Calculated properties

With RPBE//rev-vdW-DF2, we obtain for the decomposition of WOCl4* to WCl4* + O* over silicon-terminated tetragonal WSi2(112) with preadsorbed tungsten (18.5 atoms/nm²) (supercell area of 1.24 nm²) (remark: an adsorbed state may be short-lived; it may split as it lands; the barrier may be far too high, as the path may not begin at the reactant's lowest pose; the saddle has no imaginary mode on a rigid slab; the layer is metastable; further bonds break past the saddle) a barrier height from the adsorbed reactant to the transition state of 0.53 eV.